* thallium lanthanum zirconium sulfide (Tl3La3ZrS8) [R-3m, no. 166]: r2SCAN+rVV10 average partial charge on thallium by Bader partitioning 0.63 e, average partial charge on lanthanum by Bader partitioning 1.91 e, average partial charge on zirconium by Bader partitioning 2.21 e, average partial charge on sulfur by Bader partitioning -1.23 e
* Fe3Co3Ga2 [Pmmm]: r2SCAN average partial charge on iron by Bader partitioning 0.18 e, average partial charge on cobalt by Bader partitioning -0.28 e, average partial charge on gallium by Bader partitioning 0.15 e
* CsPaTeO6 [Imma, no. 74]: r2SCAN average partial charge on cesium by Bader partitioning 0.92 e, average partial charge on protactinium by Bader partitioning 3.03 e, average partial charge on tellurium by Bader partitioning 3.50 e, average partial charge on oxygen by Bader partitioning -1.24 e
* sodium cobalt gallium oxide (Na2CoGa2O6) [C2/m, no. 12]: r2SCAN+U average partial charge on sodium by Bader partitioning 0.88 e, average partial charge on cobalt by Bader partitioning 1.67 e, average partial charge on gallium by Bader partitioning 1.96 e, average partial charge on oxygen by Bader partitioning -1.22 e
* LaRuCuGa2 intermetallic [P4/nmm, no. 129]: r2SCAN average partial charge on lanthanum by Bader partitioning 1.52 e, average partial charge on ruthenium by Bader partitioning -0.81 e, average partial charge on copper by Bader partitioning -0.57 e, average partial charge on gallium by Bader partitioning -0.07 e
* Ir4Zn2InSn intermetallic [P4/mmm, no. 123]: r2SCAN average partial charge on iridium by Bader partitioning -0.84 e, average partial charge on zinc by Bader partitioning 0.65 e, average partial charge on indium by Bader partitioning 0.95 e, average partial charge on tin by Bader partitioning 1.10 e
* silver chromium titanium sulfide (Ag2CrTi2S6) [C2/m, no. 12]: r2SCAN average partial charge on silver by Bader partitioning 0.49 e, average partial charge on chromium by Bader partitioning 1.40 e, average partial charge on titanium by Bader partitioning 1.80 e, average partial charge on sulfur by Bader partitioning -1.00 e
* Pd2AuZn6 intermetallic [P-62m, no. 189]: r2SCAN average partial charge on palladium by Bader partitioning -0.64 e, average partial charge on gold by Bader partitioning -0.80 e, average partial charge on zinc by Bader partitioning 0.35 e
* C14H12Cl2CuN4S2 [P2_1, no. 4]: r2SCAN+rVV10 average partial charge on copper by Bader partitioning 1.02 e, average partial charge on carbon by Bader partitioning 0.18 e, average partial charge on nitrogen by Bader partitioning -1.30 e, average partial charge on hydrogen by Bader partitioning 0.20 e, average partial charge on sulfur by Bader partitioning 0.25 e, average partial charge on chlorine by Bader partitioning -0.63 e
* Rb8Sb2Se [Immm, no. 71]: r2SCAN+rVV10 average partial charge on rubidium by Bader partitioning 0.70 e, average partial charge on antimony by Bader partitioning -2.01 e, average partial charge on selenium by Bader partitioning -1.55 e
* silver copper tin sulfide (Ag2CuSnS4) [I-4, no. 82]: r2SCAN average partial charge on silver by Bader partitioning 0.46 e, average partial charge on copper by Bader partitioning 0.63 e, average partial charge on tin by Bader partitioning 1.54 e, average partial charge on sulfur by Bader partitioning -0.77 e
* lanthanum yttrium telluride (La4YTe7) [Cm, no. 8]: r2SCAN+rVV10 average partial charge on lanthanum by Bader partitioning 1.70 e, average partial charge on yttrium by Bader partitioning 1.82 e, average partial charge on tellurium by Bader partitioning -1.23 e
* rubidium neodymium molybdenum oxide (RbNdMo2O8) [Pbcn, no. 60]: r2SCAN average partial charge on rubidium by Bader partitioning 0.91 e, average partial charge on neodymium by Bader partitioning 2.32 e, average partial charge on molybdenum by Bader partitioning 2.74 e, average partial charge on oxygen by Bader partitioning -1.09 e
* ordered SrSn1.5Ge0.5 [Imm2, no. 44]: r2SCAN average partial charge on strontium by Bader partitioning 1.40 e, average partial charge on tin by Bader partitioning -0.65 e, average partial charge on germanium by Bader partitioning -0.84 e
* sodium magnesium scandium chloride (NaMgScCl6) [P-31c, no. 163]: r2SCAN+rVV10 average partial charge on sodium by Bader partitioning 0.89 e, average partial charge on magnesium by Bader partitioning 1.74 e, average partial charge on scandium by Bader partitioning 2.03 e, average partial charge on chlorine by Bader partitioning -0.78 e
* Sc6PtAs2S3 [C2/m, no. 12]: r2SCAN average partial charge on scandium by Bader partitioning 1.67 e, average partial charge on platinum by Bader partitioning -1.94 e, average partial charge on arsenic by Bader partitioning -1.75 e, average partial charge on sulfur by Bader partitioning -1.53 e
* lanthanum iron iridium phosphide (La2FeIr3P4) [P-4m2, no. 115]: r2SCAN average partial charge on lanthanum by Bader partitioning 1.60 e, average partial charge on iron by Bader partitioning 0.53 e, average partial charge on iridium by Bader partitioning -0.69 e, average partial charge on phosphorus by Bader partitioning -0.41 e
* SnSeS [P6_3mc, no. 186]: r2SCAN+rVV10 average partial charge on tin by Bader partitioning 1.53 e, average partial charge on selenium by Bader partitioning -0.68 e, average partial charge on sulfur by Bader partitioning -0.85 e
* ScZr2Zn9 intermetallic [R-3m, no. 166]: r2SCAN average partial charge on scandium by Bader partitioning 1.51 e, average partial charge on zirconium by Bader partitioning 1.21 e, average partial charge on zinc by Bader partitioning -0.44 e
* Zr3Co2Au3 intermetallic [P-62m, no. 189]: r2SCAN average partial charge on zirconium by Bader partitioning 1.62 e, average partial charge on cobalt by Bader partitioning -0.95 e, average partial charge on gold by Bader partitioning -0.99 e
* Nb6W5Mn intermetallic [Immm, no. 71]: r2SCAN average partial charge on niobium by Bader partitioning 0.67 e, average partial charge on tungsten by Bader partitioning -0.76 e, average partial charge on manganese by Bader partitioning -0.21 e
* TaNb6In intermetallic [Pm-3, no. 200]: r2SCAN average partial charge on tantalum by Bader partitioning -0.38 e, average partial charge on niobium by Bader partitioning 0.22 e, average partial charge on indium by Bader partitioning -0.94 e
* BaRu2Ga3 [Cmcm]: r2SCAN average partial charge on barium by Bader partitioning 1.18 e, average partial charge on ruthenium by Bader partitioning -0.69 e, average partial charge on gallium by Bader partitioning 0.06 e
* thallium uranium plutonium sulfide (Tl2UPu2S6) [C2/m, no. 12]: r2SCAN+rVV10 average partial charge on thallium by Bader partitioning 0.62 e, average partial charge on uranium by Bader partitioning 2.10 e, average partial charge on plutonium by Bader partitioning 1.81 e, average partial charge on sulfur by Bader partitioning -1.16 e